Computed values

Within r²SCAN, Au6Ca2Ge3 (P-62m, no. 189) is found to have a bulk modulus of 83 GPa.